Calculated properties

| Crystal | Symmetry | Theory | Result |
|---|---|---|---|
| rhombohedral HfNbSi2N5 | R3m, No. 160 | r²SCAN | bulk modulus 113 GPa |
| orthorhombic Sc4ThGeN3 | Cmcm, No. 63 | r²SCAN | volume 16 Å³/atom |
| tetragonal BiGaCl4 | P-4, No. 81 | r²SCAN | density 3.16 g/cm³; energy above competing phases 35 meV/atom; cohesive energy 2.84 eV/atom |
| cubic Ru2NbAl | Fm-3m, No. 225 | r²SCAN | bulk modulus 248 GPa |
| orthorhombic BaW32Al4Ge4B32 | Cmmm, No. 65 | r²SCAN | net moment 0.0 μB/atom |
| cubic PbCu3O4 | Pm-3n, No. 223 | r2SCAN+U | calculated band gap 0.0 eV |
| cubic Cu3Ru4O12 | Im-3, No. 204 | r2SCAN+U | volume 10 Å³/atom |
| hexagonal Mn5Si3C | P63/mcm, No. 193 | r²SCAN | shear modulus 104 GPa; Young's modulus 257 GPa |